Ag2BaCl8Os (P-1, #2) by r²SCAN+rVV10 shifted to the HSE06 gap → index of refraction at 7° to the b-axis for a wavelength of 589 nm 2.29, refractive index n for 589 nm light polarised nearly normal to the b–c plane 2.13, n(589 nm, E ⊥ ab) 2.30
I2O8Pu (P2_1/c, #14) by r²SCAN+rVV10 shifted to the HSE06 gap → refractive index at 589 nm in a direction 58° from the a axis 1.97, refractive index nb at 589 nm 2.15, 589 nm refractive index for polarization 30° off the c-axis 2.15
low-temperature tetragonal NiO4Pr2 by r²SCAN+U shifted to the HSE06 gap → n(E ⊥ c) at 589 nm 2.15, real part of the refractive index for E ∥ c at 589 nm 2.23
C10H10O6 (P-1, #2) by r²SCAN+rVV10 shifted to the HSE06 gap → 589 nm refractive index for polarization 21° off the c-axis 1.51, refractive index at 589 nm in a direction 36° from the a axis 1.85, index of refraction at 33° to the b-axis for a wavelength of 589 nm 1.88